At the DFT-HSE06 level, MoOCl4 (P-1) shows a calculated bandgap of 2.35 eV.
As measured, NaF (villiaumite, Fm-3m) has a formation enthalpy of -576.6 kJ/mol. According to r2SCAN+rVV10, NaF (sodium fluoride) (P42/m, tetragonal) has a formation enthalpy of -2.94 eV atom⁻¹.
According to r2SCAN with independent particles and HSE06's gap, where absorption reaches 1 per μm, Ti3O3N2 (Cmcm, orthorhombic) (remark: by direct transitions alone, 0.14 eV above the indirect gap) has an optical absorption edge taken at α = 1 μm⁻¹ of 2.88 eV.
In experiments on SrSiO3 (C2/c), the formation enthalpy is -371.2 kcal/mol, or -3.219 eV/atom (single crystal, 298 K). At the DFT-HSE06 level, SrSiO3 (strontium metasilicate) (Pm-3m, cubic) shows a formation enthalpy of -2.82 eV atom⁻¹.